Computed values

r²SCAN gives W substituting for Nb (site 1 of 3) in Ta5Nb3C4 (space group Cm) (16.7% W) an average DOS within approximately ±0.4 eV of the Fermi level of 0.299 states/eV per atom.